Simulation summary

DFT-r2SCAN run on oxygen interstitial close to the amorphous HfO2/amorphous SiO2 interface, a-HfO2, 1.0 Å from interface 2, neighbours 2 Hf + 1 O at q = +2, 2 Hf + 1 Si at q = -2 (remark: one site in one model; shallow levels aren't counted; the defect moves or rebonds away from this site) finished: stable charge with the Fermi level at the VBM of amorphous HfO2 = 2 e, stable charge with the Fermi level at the CBM of amorphous HfO2 = -2 e
DFT-HSE06 run on an O vacancy near the interface of amorphous HfO2 on amorphous Al2O3, 1.9 Å into the amorphous HfO2 from interface 1, at a site bonded to 3 Hf (remark: one site in one model; shallow levels aren't counted; the defect moves or rebonds away from this site; a lower structure may be missing) finished: stable charge with the Fermi level at the VBM of amorphous HfO2 = 2 e, stable charge with the Fermi level at the CBM of amorphous HfO2 = -2 e